Computed values

compound; space group; case; theory; conduction-band effective mass [m_0]; experiment
TiO2; P6222; -2% biaxial strain in the (10-10) plane; PBE; 1.20; unstrained TiO2 (anatase, I41/amd): electron mass 1 m_e (approximate)